additional H atom in a-Ru70Ta30, one simulation cell, top saddle of the lowest-energy percolating diffusion path, with Ru at 1.70 Å, Ru at 1.76 Å and Ta at 1.98 Å, ZPE neglected | RPBE on rescaled r2SCAN geometries (remark: the same calculation in r2SCAN missed its lab check on diffusion barriers; for H in metallic glasses such barriers are mostly above the measured ones; a learned potential made the glass) | activation energy of permeation (per atom, from H2 gas) 0.45 eV | activation energy of diffusion 0.57 eV
an extra C atom in amorphous Ta4N, in one cell, at the highest saddle of the easiest endless path, with nearby atoms Ta 2.01, Ta 2.02, Ta 2.11, Ta 2.20 Å away, without zero-point energy | DFT (r2SCAN) (remark: not checked against measurements; a cell of the glass isn't fully settled; the settled glass's own saddles weren't calculated, which makes the barrier unsure; for H in metallic glasses such barriers are mostly above the measured ones; a learned potential made the glass) | activation energy of permeation (per atom, from diamond) 0.76 eV